Q: What does r²SCAN+U give for a Ti11Ba4O26(012) slab [P1, triclinic]?
A: The surface energy γ is 0.89 J/m².

Q: What does DFT-r2SCAN give for the (101) surface of Ti6AuGa5 [Immm]?
A: The surface energy γ is 1.79 J/m².

Task: estimate the DFT-r2SCAN result for a Ru2TiHf(114) slab [P4/mmm, tetragonal].
Answer: surface energy γ 2.80 J/m²

Q: What does DFT-r2SCAN give for a Co2ScSi2(103) slab [I4/mmm, tetragonal] (non-spin-polarized)?
A: The surface energy γ is 2.06 J/m².

Q: What does DFT-r2SCAN give for a CaBe2Ge2-type Pt2BaAs2(103) slab?
A: The surface energy γ is 0.58 J/m².

Q: What does DFT-r2SCAN give for a Cu5BaAs3(021) slab [Cmcm, orthorhombic]?
A: The surface energy γ is 0.78 J/m².

Task: estimate the DFT-r2SCAN result for the (10-10) surface of LaNi4Ga [P-6m2] (no spin).
Answer: surface energy γ 1.60 J/m²

Task: estimate the DFT-r2SCAN result for a TiCr3Mg2S8(10-11) slab [R-3m, rhombohedral].
Answer: surface energy γ 0.83 J/m²